Calculated properties

r²SCAN run on ReMoS4, sheet, +1.6% uniaxial strain in its plane, at right angles to a shortest lattice vector finished: WF = 4.7 eV
HSE run on HfZrVSe₆ (hafnium zirconium vanadium selenide), ultrathin sheet (remark: doubtful: this k-mesh is coarse for a metal) finished: WF = 6.1 eV